{"formula": "HfO2", "sg": "Pca2_1", "case": "Sc substituting for Hf, charge +1, spin 1, about C1 symmetry, nucleus: Sc with 7 O at 2.08 to 2.28 Å, part of the defect, 2.15 Å from the atom with the most spin", "xc": "DD-PBE0 on HSE06 geometries", "remark": "transition-metal guests' couplings missed their lab check; a lower, rearranged state exists; the electron may be partly the host's own", "a_iso(⁴⁵Sc) [MHz]": -11.3, "anisotropic hyperfine constant b of ⁴⁵Sc (A∥ = a + 2b) [MHz]": 0.38}